DFT results

At the PBEsol level, CaPtN [P4/mmm] (wavelength: 633, thickness: 10) shows a lowest plasma energy E_p over electric-field directions of 1.99 eV, a plasma frequency anisotropy ω_p,mid/ω_p,max along the principal axes of 0.21, a transparency bandwidth above the lowest plasmon energy of 0.00 eV, a reflectance R at λ = 633 nm of 55 %, a plasmonic FOM (−Re ε/Im ε) at 633 nm of 0.00 and a lightness index L* of 80.

According to r2SCAN+rVV10, rhombohedral NaSe5Y4 [R-3m] has a lowest plasma energy E_p over electric-field directions of 0.85 eV, a solar-weighted absorptance of a planar surface of 45 %, a plasmonic FOM (−Re ε/Im ε) at 633 nm of 1.19, a reflectance R at λ = 633 nm of 48 %, a visible light transmittance of a film 200 nm thick of 10 % and a reflectance difference between polarizations at 633 nm of 28 points.

At the r²SCAN level, orthorhombic Ca2Pd [Pnma] (wavelength: 300, thickness: 10) shows a lowest plasma energy E_p over electric-field directions of 2.83 eV, a plasma frequency anisotropy ω_p,mid/ω_p,max along the principal axes of 0.97, a reflectance R at λ = 300 nm of 31 %, a plasmonic FOM (−Re ε/Im ε) at 300 nm of 0.13, a lightness index L* of 82 and a colour coordinate a* of -2.

According to r2SCAN+rVV10, Sc2HfSe4 [P21/m] (wavelength: 633, thickness: 200) has a lowest plasma energy E_p over electric-field directions of 1.76 eV, a plasma frequency anisotropy ω_p,mid/ω_p,max along the principal axes of 0.79, a transparency bandwidth above the lowest plasmon energy of 0.00 eV, a reflectance R at λ = 633 nm of 21 %, a plasmonic FOM (−Re ε/Im ε) at 633 nm of 0.00 and a lightness index L* of 55.

At the r2SCAN+rVV10 level, BaNb3O6 [P-62m] shows a lowest plasma energy E_p over electric-field directions of 0.08 eV, a solar-weighted absorptance of a planar surface of 78 %, a plasmonic FOM (−Re ε/Im ε) at 633 nm of 0.00, a reflectance R at λ = 633 nm of 20 % and a visible light transmittance of a film 10 nm thick of 84 %.

At the r²SCAN level, Ti2WAl [Fm-3m] (wavelength: 633, thickness: 10) shows a lowest plasma energy E_p over electric-field directions of 3.58 eV, a reflectance R at λ = 633 nm of 57 %, a plasmonic FOM (−Re ε/Im ε) at 633 nm of 0.00, a lightness index L* of 79, a colour coordinate a* of 2 and a yellowness (b*) of 2.

According to r²SCAN, rhombohedral Ge2K2Mo [R-3] (wavelength: 555, thickness: 200) has a lowest plasma energy E_p over electric-field directions of 0.91 eV, a plasma frequency anisotropy ω_p,mid/ω_p,max along the principal axes of 0.26, a reflectance R at λ = 555 nm of 38 %, a plasmonic FOM (−Re ε/Im ε) at 555 nm of 0.00, a lightness index L* of 67 and a colour coordinate a* of -3.

According to r²SCAN, orthorhombic NbSe4 [Pccm] has a lowest plasma energy E_p over electric-field directions of 0.66 eV, a solar-weighted absorptance of a planar surface of 75 %, a visible light transmittance of a film 200 nm thick of 11 %, a reflectance R at λ = 633 nm of 22 %, a plasmonic FOM (−Re ε/Im ε) at 633 nm of 0.00 and a reflectance difference between polarizations at 633 nm of 10 points.